PBEsol on HSE06 geometries predicts that a hafnium–oxygen divacancy in HfZrO4 [Pc] (polar orthorhombic phase, Hf and Zr in alternate (001) planes, charge -3, spin 1/2, on the O site with 2 Hf and 1 Zr at a mean 2.11 Å, about C1 symmetry, nucleus: Zr with 6 O at 2.02 to 2.28 Å, with the most spin) (remark: hardly checked against measurements for such a metal; much of the isotropic part may be the PAW potential's error; the isotropic part is numerically unsure by about 3 MHz; the orbital term is left out, and may be large; the isotropic part lacks core polarization) has a ⁹¹Zr Fermi contact term A_iso of -123 MHz.
DD-PBE0 on HSE06 geometries gives an oxygen–zirconium divacancy in monoclinic ZrO2 [P21/c] (charge -1, spin 1/2, on the O site with 3 Zr at a mean 2.09 Å, about C1 symmetry, nucleus: Zr with 7 O at 2.02 to 2.29 Å, 2.15 Å from the atom with the most spin) (remark: this charge is never the stable one; the isotropic part is numerically unsure by about 3 MHz; the isotropic part lacks core polarization) a ⁹¹Zr Fermi contact term A_iso of 12.4 MHz.
r2SCAN on HSE06 geometries gives a defect pair of a Zr-on-Si substitution and a H interstitial defect in alpha-quartz SiO2 [P3221] (charge 0, spin 1/2, about C1 symmetry, nucleus: Zr with 4 O at 1.93 to 2.19 Å, part of the defect and with the most spin) (remark: hardly checked against measurements for such a metal; this charge is never the stable one; much of the isotropic part may be the PAW potential's error; the isotropic part is numerically unsure by about 3 MHz; the orbital term is left out, and may be large; the isotropic part lacks core polarization; in a test radical the isotropic part was over 25% off the all-electron value) a ⁹¹Zr Fermi contact term A_iso of -303 MHz.
DD-PBE0 on HSE06 geometries predicts that a N-on-O substitution in ZrSiO4 [I41/amd] (charge 0, spin 1/2, about Cs symmetry, nucleus: Zr with 7 O at 2.13 to 2.33 Å and 1 N at 2.28 Å, 2.28 Å from the atom with the most spin) (remark: the isotropic part is numerically unsure by about 3 MHz; the isotropic part lacks core polarization) has a ⁹¹Zr Fermi contact term A_iso of 8.81 MHz.